DFT results

| crystal | system | method | remark | result |
|---|---|---|---|---|
| Ge(111), with one Br on each top Ge atom | etch step (*Ge)3GeBr + Cl2(g) → (*Ge)2GeBrCl + *GeCl (Cl2 breaking the Ge-Ge back bond), 1.25 nm² cell | r²SCAN+rVV10 | not checked against measurements; an adsorbed atom ends beneath the surface | E_rxn at the lowest-energy site found, separated reactants → product 0.80 eV |
| OCFO(a) → CFO(a) + O(a) on the Ir(100) facet | - | RPBE//rev-vdW-DF2 | not checked against measurements | energy change of the surface reaction, each species adsorbed on its own 0.18 eV |
| amorphous Si2N2O with 1.7 NH2, 3.4 OH and 3.4 NH per nm² | etch step (*O)2Si(OH)2 + H2O(g) → (*O)Si(OH)3 + *OH (H2O breaking the Si-O back bond; once the site has reacted with 1 H2O), at the Si that starts bonded to O at 1.60, O at 1.63, O at 1.63 and O at 1.63 Å, whose 1.60 Å bond breaks, 1.18 nm² cell | r²SCAN+rVV10 | not checked against measurements; its edge-sharing tetrahedra may be unusually reactive; one patch of a glass that a learned potential made; one site of one small amorphous model; the surface is metastable, as it has a lower form | reaction energy from separated reactants to product -0.74 eV |
| SiH3OCH(CH3)2(ads) → SiH2OCH(CH3)2(ads) + H(ads) on Ti5Si3(0001) with mixed Si/Ti termination | - | RPBE//rev-vdW-DF2 | not checked against measurements; the program warned about an electronic state | energy change of the surface reaction, each species adsorbed on its own -0.95 eV |
| the reaction Al(N(CH3)2)3Cl* → Al(N(CH3)2)2Cl* + N(CH3)2* on Al-terminated NiAl(100) | - | RPBE//rev-vdW-DF2 | this method puts whole depositions too far uphill | energy change of the surface reaction, each species adsorbed on its own -0.97 eV |
| dissociation of adsorbed MoO2I into MoOI* and O* on Si-terminated Mo5Si3(110) | - | rev-vdW-DF2 | this method puts whole depositions too far uphill | energy change of the surface reaction, each species adsorbed on its own -0.43 eV |
| the reaction H2O* → OH* + H* on Mo(321) precovered with 2.4 (Cp) per nm² | 1.67 nm² cell | rev-vdW-DF2 | not checked against measurements; the layer rearranges into a lower form than its reference; the layer has a lower arrangement that the search missed | energy change of the surface reaction, each species adsorbed on its own -1.70 eV |
| Si(100)-(2×1), with one Cl on each dimer atom | etch step (*Ge)(*Si)SiCl2 + Cl(g) → (*Ge)SiCl3 + *Si• (Cl• breaking the Si-Si back bond; once the site has reacted with 1 Cl2; Ge in place of one of the site's Si neighbours), 1.18 nm² cell | HSE06-D3(BJ)//r²SCAN+rVV10 | not checked against measurements; includes the strain of a crowded layer; without the halogen atom's spin-orbit coupling | ΔE_r for the best of the sites examined (separated reactants to product) -2.54 eV |